Computed values

formula  space group  method  size of the HSE06 energy gap shift on stretching by 1% in the plane [meV]
magnesium gallium telluride (Mg2Ga2Te5)  P-3m1  HSE06 hybrid DFT  84.6